Simulation summary

Sc2AuTl in #123 / DFT-HSE06 / density of states within about 0.2 eV of the Fermi level: 0.485 states/eV per atom / mean Fermi velocity: 4.854 10⁵ m/s
Cs3RbK2Bi2 in #156 / WC / density of states within about 0.2 eV of the Fermi level: 0.676 states/eV per atom
ZrTaNb in P3m1 / sX-LDA / density of states within about 0.2 eV of the Fermi level: 1.161 states/eV per atom / mean Fermi velocity: 3.423 10⁵ m/s
Ni3Ge in #225 / PBEsol+SOC / density of states within about 0.2 eV of the Fermi level: 0.690 states/eV per atom
europium sesquioxide in #164, at the lattice parameters of Lu2O3 / PBEsol+SOC / density of states within about 0.2 eV of the Fermi level: 1.621 states/eV per atom / largest spin moment on one atom: 5.962 μB / largest orbital moment on one atom, in size: 0.965 μB
Sr2CuGe in #160 / DFT-r2SCAN (remark: doubtful) / density of states within about 0.2 eV of the Fermi level: 0.627 states/eV per atom / mean Fermi velocity: 3.272 10⁵ m/s
Cd2SeTe in P4/nmm / vdW-DF3-opt1 / density of states within about 0.2 eV of the Fermi level: 0.356 states/eV per atom
W3Nb3Pt2 in #25 / AM05 / density of states within about 0.2 eV of the Fermi level: 1.210 states/eV per atom
Pd6Ga in R-3 / DFT-HSE06 / density of states within about 0.2 eV of the Fermi level: 0.555 states/eV per atom
CoIr3 in #221, (001) biaxial strain, ε = +1.2% / WC / density of states within about 0.2 eV of the Fermi level: 1.461 states/eV per atom / mean Fermi velocity: 3.931 10⁵ m/s
L12 VPd3, uniaxial strain ∥ [001]: +1.5% / DFT (LDA) / density of states within about 0.2 eV of the Fermi level: 1.199 states/eV per atom / spin polarisation near the Fermi level: 89.65 % / largest spin moment on one atom: 1.225 μB
Np3Tl in #221 / PBEsol+SOC / density of states within about 0.2 eV of the Fermi level: 3.146 states/eV per atom / largest spin moment on one atom: 3.249 μB / largest orbital moment on one atom, in size: 2.471 μB
CoTa in Pm-3m / DFT-HSE06 (remark: not the ground state) / density of states within about 0.2 eV of the Fermi level: 0.180 states/eV per atom / spin polarisation near the Fermi level: 24.88 % / largest spin moment on one atom: 1.841 μB
cobalt digermanide in #12 / BEEF-vdW / density of states within about 0.2 eV of the Fermi level: 0.494 states/eV per atom
AgCuBr6 in #149 / vdW-DF2 / density of states within about 0.2 eV of the Fermi level: 1.723 states/eV per atom
TaTiPtSe6 in #8 / r²SCAN+rVV10 / density of states within about 0.2 eV of the Fermi level: 0.514 states/eV per atom
Sc4CGa2 in I4/mmm / AM05 / density of states within about 0.2 eV of the Fermi level: 0.434 states/eV per atom
InAl3PBi3 in #25 / SCAN+rVV10 / density of states within about 0.2 eV of the Fermi level: 0.033 states/eV per atom
Ta2IrO6 in #164 / DFT-r2SCAN / density of states within about 0.2 eV of the Fermi level: 0.484 states/eV per atom / shear modulus (Hill average): 97.05 GPa / Young's modulus (Hill average): 260.6 GPa / elastic constant C11: 422.2 GPa / elastic constant C12: 201.1 GPa / elastic constant C13: 211.9 GPa
W3Pd2 in #139, (110) in-plane biaxial strain of +3%, no out-of-plane cell relaxation / DFT-PBEsol / density of states within about 0.2 eV of the Fermi level: 0.785 states/eV per atom / energy relative to the unstrained cell: 45.51 meV/atom / mean in-plane stress, positive in tension: 14.96 GPa
KRuO3 in R-3, +4.5% biaxial strain in the (0001) plane / r²SCAN+rVV10 (remark: doubtful: the average over energy may be far from the value at the Fermi level itself, and can even change the other way) / density of states within about 0.2 eV of the Fermi level: 0.540 states/eV per atom
rutile-type palladium difluoride in #136 / LAK (remark: doubtful: a missing or small moment may come from starting with too little spin, or none) / density of states within about 0.2 eV of the Fermi level: 0.845 states/eV per atom
Ta4VW in C2/m, +1.5% shear strain between [010] and [001] / DFT-PBEsol / density of states within about 0.2 eV of the Fermi level: 1.209 states/eV per atom / energy relative to the unstrained cell: 0.700 meV/atom / shear stress: 0.912 GPa
Sc2ZrNiCu2Al3 in #38, (100) biaxial strain, ε = +0.75% / r²SCAN+rVV10 / density of states within about 0.2 eV of the Fermi level: 0.478 states/eV per atom / energy relative to the unstrained cell: 0.142 meV/atom / mean in-plane stress, positive in tension: 0.460 GPa
V5C3P2 in #166 / SOGGA / density of states within about 0.2 eV of the Fermi level: 0.604 states/eV per atom
Sc3Cu2Li in #123 / DFT-r2SCAN / density of states within about 0.2 eV of the Fermi level: 0.778 states/eV per atom
MoTlCl6 in Fm-3m / DFT-r2SCAN / density of states within about 0.2 eV of the Fermi level: 0.977 states/eV per atom / spin polarisation near the Fermi level: 100 % / largest spin moment on one atom: 0.924 μB
Rh5Cu3 in #65 / DFT (LDA) / density of states within about 0.2 eV of the Fermi level: 1.362 states/eV per atom
A15 V3Au, ε = +1% along [001], all other strain components zero / DFT-HSE06 / density of states within about 0.2 eV of the Fermi level: 0.595 states/eV per atom
Sn4GeSi3 in #156, pressurized to 3 GPa / DFT-HSE06 / density of states within about 0.2 eV of the Fermi level: 0.164 states/eV per atom
Ba6MgHg in #139 / HSE03 / density of states within about 0.2 eV of the Fermi level: 1.189 states/eV per atom / shear modulus (Hill average): 7.70 GPa / Young's modulus (Hill average): 18.75 GPa / elastic constant C11: 21.10 GPa / elastic constant C12: 7.26 GPa / elastic constant C13: 6.86 GPa
TaPtS4 in P2/m, at 1 GPa / HSE03 / density of states within about 0.2 eV of the Fermi level: 0.465 states/eV per atom